First-principles data

According to PBEsol, the calcium rhodium germanide CaRh2Ge2 (I4/mmm) (remark: not checked against measurements) has a ρ₀λ product along a (constant mean free path approximation) of 21.3 ×10⁻¹⁶ Ω m², a c-axis ρ₀λ figure of merit in the constant-mean-free-path approximation of 13.5 ×10⁻¹⁶ Ω m² and a product of bulk resistivity and electron mean free path, averaged over current directions, with constant mean free path of 17.9 ×10⁻¹⁶ Ω m². According to LAK, SrMg2 Laves phase (r2SCAN lattice parameters and atomic positions) has a ρ₀λ product along a (constant mean free path approximation) of 20.0 ×10⁻¹⁶ Ω m², a c-axis ρ₀λ figure of merit in the constant-mean-free-path approximation of 22.4 ×10⁻¹⁶ Ω m² and a resistivity-mean free path product ρλ in the constant-λ approximation (from the orientationally averaged conductivity) of 20.7 ×10⁻¹⁶ Ω m².